clean TiN(100) surface, bis(ethylcyclopentadienyl)ruthenium adsorbed on a full inhibitor layer of (dimethylamino)dimethyl(octyl)silane (bound by SiMe2(nOct)(NMe2) → SiC12H28N* + ½ H2; 1.1 per nm²), less one molecule per cell,, 1.78 nm² cell
functional: r2SCAN+rVV10
remark: its electronic state is in doubt
closest approach of the molecule's C to any surface Ti atom: 2.97 Å
Δz of the precursor's Ru from the undisturbed layer's top heavy atom, positive above it: -0.3 Å
Q$_{Bader}$(adsorbate): -0.06 e